gas-phase dissociative ionization e⁻ + InMe(iPr) → InMe⁺ + iPr + 2 e⁻ by B2GP-PLYP-D3(BJ)//ωB97X-D3(BJ) (remark: not checked against measurements) => thermodynamic threshold (T = 0 K) 7.99 eV
Si (silicon) [Fd-3m, #227], Pb on Si's site at the extrinsic stacking fault on (111), 0 charge state, referenced to the corresponding site in the bulk by r2SCAN (VASP) (remark: not checked against measurements) => E_site at d = 1.2 Å from the fault center (cubic layer) -0.007 eV, site energy at 2.0 Å from the fault center (hexagonal stacking) -0.074 eV, site energy at 4.3 Å from the fault center (hexagonal stacking) -0.076 eV, E_site at d = 5.1 Å from the fault center (cubic layer) -0.016 eV, E_site at d = 13.8 Å from the fault center (cubic layer) -0.001 eV